DFT results

formula, space group, theory, mean Bader basin volume V_Bader of Ba [Å³], mean Bader basin volume V_Bader of Hf [Å³], mean Bader basin volume V_Bader of Ta [Å³], mean Bader basin volume V_Bader of O [Å³]
Ba3HfTa4O15, Pc, r2SCAN, 22.6, 10.0, 9.0, 14.0